the gas-phase oxidative addition RhCl(PF3) + CH4 → RhH(CH3)Cl(PF3)
functional: transition-state theory with Eckart tunneling on PW6B95-D3(BJ)//ωB97X-D3(BJ)
remark: the same calculation in ωB97M-V missed its lab check on rates; needs a change of spin, so may be far slower; may be far slower at low pressure
log10 k (k in cm³ molecule⁻¹ s⁻¹, 100 °C, singlet path, high-pressure limit): -14.6
log10 k (k in cm³ molecule⁻¹ s⁻¹, 200 °C, singlet path, high-pressure limit): -14.3
log10 k (k in cm³ molecule⁻¹ s⁻¹, 300 °C, singlet path, high-pressure limit): -14.0
log10 k (k in cm³ molecule⁻¹ s⁻¹, 400 °C, singlet path, high-pressure limit): -13.8